DFT results

interstitial H in amorphous In-Ga-Zn oxide (In:Ga:Zn = 5:1:3) by HSE06 (relaxed in HSE06) (remark: a learned potential made the glass; not checked against measurements) → σ(Em,min) over sites, proton hop to another O, q = +1 0.23 eV
amorphous gallium zinc oxide (Ga:Zn = 1:2 in atomic ratio) with interstitial chlorine by DFT-HSE06 (remark: a learned potential made the glass; not checked against measurements; a lower hop is often missed; one hop doesn't show how mobile it is) → standard deviation over sites of the lowest single-hop barrier for Cl migration, charge -1 0.38 eV
oxygen vacancy in amorphous In–Al–Zn–O (In:Al:Zn = 3:1:2) by HISS (remark: a learned potential made the glass; not checked against measurements) → site-to-site spread (SD) of the lowest single-jump vacancy barrier, q = +2 0.27 eV